First-principles data

Q: What does rev-vdW-DF2 give for Al(hfac)I adsorbed on Al/Cu-terminated θ-CuAl2(101) (hfac: hexafluoroacetylacetonate)?
A: The shortest bond from adsorbate Al to surface Cu is 2.37 Å, the shortest bond from adsorbate Al to surface Al is 2.92 Å, the shortest bond from adsorbate O to surface Al is 1.98 Å, the shortest bond from adsorbate C to surface Al is 2.14 Å, the Al-I bond length within the adsorbate is 2.50 Å and the longest Al-O bond length within the adsorbate is 1.87 Å.